DFT results

1. intermetallic Sc6Pd16Sn7 (Fm-3m): DFT-r2SCAN net spin moment 0.00 Bohr magnetons per atom
2. nickel aluminum oxide Ni5Al2O8 (C2/m): r²SCAN+U net spin moment 0.13 Bohr magnetons per atom